Computed values

Calculations on the recoil ejection of O from the surface of initially clean Ge(100)-p(2×2) (asymmetric dimers) with 0.8 O/nm² added (momentum imparted along the outward normal to the topmost atom, O, held to the surface by 2 O-Ge bonds, 1.28 nm² surface cell at 0 K) with r2SCAN yield a mean oxygen-germanium bond length to the surface before the kick of 1.81 Å and a Bader partial charge on the recoil oxygen atom before it is kicked of -1.17 e.